amorphous HfZrAlSiOx (Hf:Zr:Al:Si = 35:29:20:16)
functional: r2SCAN+rVV10
remark: a learned potential made the glass
material density: 6.122 g/cc
modulus of elasticity: 128 GPa
average cation CN: 5.73
mean bond length ⟨d⟩: 2.016 Å
E_form: -3.47 eV atom⁻¹

amorphous Ge–As–Te–S (27 at.% Ge, 26 at.% As, 35 at.% Te and 12 at.% S)
functional: r2SCAN with HSE06's shift
remark: a learned potential made the glass
optical constant n at 1550 nm: 3.805

amorphous LaZrOx (La:Zr = 82:18)
functional: r2SCAN
remark: a learned potential made the glass
static dielectric constant ε0: 27.4

amorphous TaAlTiOx (Ta:Al:Ti = 72:20:8)
functional: r2SCAN
remark: a learned potential made the glass
static dielectric constant ε0: 15.2

amorphous Ge–Se–S (18 at.% Ge, 24 at.% Se and 58 at.% S)
functional: r2SCAN+rVV10
remark: a learned potential made the glass
material density: 2.976 g/cc
modulus of elasticity: 11.8 GPa
mean coordination number: 2.36
mean bond length ⟨d⟩: 2.231 Å
E_form: -0.0993 eV atom⁻¹

amorphous Ge22Ag6Se43Te29
functional: r2SCAN with HSE06's shift
remark: a learned potential made the glass
optical constant n at 1550 nm: 3.273

amorphous Sb–Te–Se (44 at.% Sb, 17 at.% Te and 39 at.% Se)
functional: r2SCAN+rVV10
remark: a learned potential made the glass
material density: 5.506 g/cc
modulus of elasticity: 21.2 GPa
mean coordination number: 2.66
mean bond length ⟨d⟩: 2.748 Å
E_form: -0.115 eV atom⁻¹

amorphous Zn64In36 oxide
functional: r2SCAN
remark: a learned potential made the glass
static dielectric constant ε0: 13.8

amorphous Zr53La47 oxide
functional: r2SCAN with HSE06's shift
remark: a learned potential made the glass
theoretical Tauc gap energy ET: 5.29 eV
optical constant n at 633 nm: 2.097

amorphous HfAlOx (Hf:Al = 74:26)
functional: r2SCAN
remark: a learned potential made the glass
static dielectric constant ε0: 16.3

amorphous As21Ge20Se39S20
functional: r2SCAN with HSE06's shift
remark: a learned potential made the glass
optical constant n at 1550 nm: 2.535

amorphous AlHfOx (Al:Hf = 65:35)
functional: r2SCAN+rVV10
remark: a learned potential made the glass
material density: 5.863 g/cc
modulus of elasticity: 147 GPa
average cation CN: 5.20
mean bond length ⟨d⟩: 1.933 Å
E_form: -3.40 eV atom⁻¹

amorphous W–Ta–B (45 at.% W, 23 at.% Ta and 32 at.% B)
functional: r2SCAN
remark: a learned potential made the glass
material density: 15.75 g/cc
mean coordination number: 11.8
mean bond length ⟨d⟩: 2.667 Å
E_form: -0.0543 eV atom⁻¹

amorphous GaSnOx (Ga:Sn = 74:26)
functional: r2SCAN+rVV10
remark: a learned potential made the glass
material density: 5.739 g/cc
modulus of elasticity: 123 GPa
average cation CN: 5.03
mean bond length ⟨d⟩: 1.951 Å
E_form: -1.92 eV atom⁻¹

amorphous Ge33As12Se55
functional: r2SCAN+D3
remark: a learned potential made the glass
theoretical band gap excluding tail states: 1.53 eV

amorphous GeTiZrNbOx (Ge:Ti:Zr:Nb = 53:22:19:6)
functional: r2SCAN with HSE06's shift
remark: a learned potential made the glass
theoretical Tauc gap energy ET: 4.58 eV
optical constant n at 633 nm: 1.942